[HSE06 ΔSCF on r2SCAN+rVV10 geometries] hydroxylated m-HfO2(-111) slab with 2.3 singly coordinated and 2.3 bridge-bonded OH groups per nm² of surface, Zr atom (in C7H12NOZr; bonded to O, N and 5 C, and to 2 O of the surface) of the adsorbed product of the step O-Zr(C5H5)(NMe2)2* + H2O → O-Zr(C5H5)(NMe2)(OH)* + HNMe2 (earlier: ZrCp(NMe2)3 binds at O-H and loses NMe2 as HNMe2), surface concentration Γ = 0.76 nm⁻² (remark: not checked against measurements; the product may have lower forms; less sure for a transition metal in a compound): ΔE_B Zr 3d5/2 relative to ZrCp(NMe2)3 in the gas phase, Zr with 3 N and 5 C neighbours = 0.90 eV
[r2SCAN ΔSCF on r2SCAN+rVV10 geometries] bare monoclinic ZrO2(001), surface Zr atom (bonded to 6 O, and to S of the adsorbate; 1.1 Å below the adsorbate-free surface's top heavy atom) beside reacted EtSH (split into C2H5S (on Zr) and H (on O)), coverage 0.93 per nm² (remark: its lab check passed, but had no case like this; the surface is metastable, as it has a lower form; other products may be lower; less sure for a transition metal in a compound): zirconium 3d5/2 core-electron binding energy shift (ΔCEBE) from the same level in the substrate = 0.12 eV, initial-state contribution to the substrate-referenced zirconium 3d5/2 binding-energy shift = 0.22 eV, core-hole screening contribution to the Zr 3d5/2 BE shift relative to the substrate signal = -0.10 eV